compound	space group	case	method	remark	quadrupole coupling eQVzz/h of ¹⁷O [MHz]	field-gradient asymmetry η
polar orthorhombic HfO₂	Pca2₁, No. 29	magnesium–scandium defect pair (Mg_Hf–Sc_Hf), charge 0, spin 1/2, about C1 symmetry, nucleus: O with 3 Hf at 2.05 to 2.26 Å, 2.48 Å from the atom with the most spin	HSE06 hybrid DFT	a lower, rearranged state exists; the electron may be partly the host's own; the sign means little, as η is near 1	2.29	0.92